Calculated properties

With r²SCAN, we obtain for the ScRuSn(001) surface in I4/mmm a surface energy σ of 0.6 J m⁻². Calculations on the Sm$_{2}$Co$_{15}$Ga$_{2}$(11$\bar{2}$0) surface in R$\bar{3}$m with r²SCAN yield a surface energy σ of 1.9 J m⁻². Calculations on the NbCuGa(011) surface in Amm2 with r²SCAN yield a surface energy σ of 2.1 J m⁻². Calculations on the (11-3) surface of ThRh3As2 in C2/m with r²SCAN yield a surface energy σ of 1.2 J m⁻². Calculations on the Ba$_{3}$In$_{2}$(PO$_{4}$)$_{4}$(111) surface in P2$_{1}$/c with r²SCAN (remark: perhaps lowered by a distortion) yield a surface energy σ of 0.8 J m⁻². With r²SCAN, we obtain for the Sm$_{3}$GaS$_{6}$(310) surface in Pnnm (remark: may be polar) a surface energy σ of 0.8 J m⁻². With r²SCAN+rVV10, we obtain for the AgBiS$_{2}$(015) surface in Pnma a surface energy σ of 0.5 J m⁻². With r²SCAN+rVV10, we obtain for the CsBaI$_{3}$(111) surface in Pnma a surface energy σ of 0.2 J m⁻². Calculations on the MgAu$_{2}$Ga(11$\bar{2}$0) surface in P6$_{3}$/mmc with r²SCAN yield a surface energy σ of 1.0 J m⁻². With r²SCAN, we obtain for the Sr$_{2}$Si$_{5}$N$_{8}$(101) surface in Pmn2$_{1}$ (remark: may be polar) a surface energy σ of 2.0 J m⁻². With r²SCAN, we obtain for the (10-17) surface of Hf2Os3Al in R-3m a surface energy σ of 2.5 J m⁻². With PBEsol, we obtain for the Hf$_{2}$CuSi$_{4}$(101) surface in Cmcm a surface energy σ of 2.0 J m⁻². Calculations on the SeF$_{6}$(0001) surface in R$\bar{3}$ with r²SCAN+rVV10 yield a surface energy σ of 0.1 J m⁻². Calculations on the ZnInAlSe$_{4}$(100) surface in I$\bar{4}$ with r²SCAN+rVV10 yield a surface energy σ of 0.6 J m⁻². Calculations on the BaAu$_{4}$Zn$_{6}$(10$\bar{1}$1) surface in P$\bar{6}$m2 with r²SCAN yield a surface energy σ of 0.8 J m⁻². Calculations on the (010) surface of Ni2GaS3 in Cc with r²SCAN yield a surface energy σ of 0.5 J m⁻².